Computed values

| Crystal | System | Method | Remark | Spin-up minus spin-down electron count in the atom's Voronoi cell [electrons] |
|---|---|---|---|---|
| monoclinic HfO2 | W_{Hf}–Mg_{Hf} center, charge +1, spin 1/2, about C1 symmetry, nucleus: Hf with 7 O at 2.04 to 2.24 Å, 2.24 Å from the atom with the most spin | PBEsol on HSE06 geometries | this charge is never the stable one | -0.010 |